Task: estimate the PBE result for TiScSi in Pnma, No. 62.
Answer: volume 18.1 Å³/atom

Q: What does r2SCAN give for Al6ScGd in Fm-3m, No. 225?
A: The calculated E_gap is 0.00 eV.

Task: estimate the r2SCAN+rVV10 result for ZnLiSbO4 in Imma, No. 74.
Answer: density 5.64 g/cm^3, E_hull (compound itself excluded from the hull) 36 meV atom⁻¹ and cohesive energy (E_coh) 4.31 eV per atom

Q: What does r2SCAN+rVV10 give for calcium chloride iodide in C2/m, No. 12?
A: The calculated E_gap is 4.54 eV.

Q: What does r2SCAN give for Os2LaCsO7 in P4/mmm, No. 123?
A: The volume is 15.0 Å³/atom.

Q: What does r2SCAN give for Tl3Al2F9·2H2O in C2, No. 5?
A: The volume is 13.6 Å³/atom.

Measurements on BaClF (P4/nmm) find a density of 4.51 g/cm³ (tetragonal, 291 K).
Task: estimate the r2SCAN result for matlockite-type barium fluorochloride.
Answer: density 4.53 g/cm^3, E_hull (compound itself excluded from the hull) -54 meV atom⁻¹ and cohesive energy (E_coh) 5.02 eV per atom

Q: What does HSE06 give for TiRhLiO4 in Pmc2_1, No. 26?
A: The calculated E_gap is 2.36 eV.